Calculated properties

When the reaction O-[C5H13O2Si]* + HfI4 → O-HfI3* + [C5H13O2Si]I at a full inhibitor layer of trimethoxy(propyl)silane (bound by Si(nPr)(OMe)3 + H* → SiC5H13O2* + CH4O; 2.8 per nm²) on a-SiO2 (4.1 OH/nm²) (1.45 nm² supercell) is calculated with ωB97M-V//r2SCAN+rVV10 (remark: not checked against measurements; a higher saddle may lie on the way; an unconfirmed saddle; one patch of a glass that a learned potential made; the slab has a lower form), the ETS relative to the separated reactants is 1.93 eV and the activation barrier from the adsorbed state is 2.54 eV.
When the reaction HfCl4 → HfCl3* + Cl* at a full inhibitor layer of 1-hexyne (bound by BuCCH → C6H9* + ½ H2; 5.4 per nm²), less one molecule per cell, on bare W(110) (1.48 nm² cell) is calculated with r2SCAN+rVV10 (remark: not checked against measurements; from a constrained structure, not a true saddle; the top may be a constrained point on the way into the layer), the ETS relative to the separated reactants is 0.78 eV and the change in transition-state energy on inhibition, inhibited minus uninhibited, most favourable site on each surface is 3.80 eV.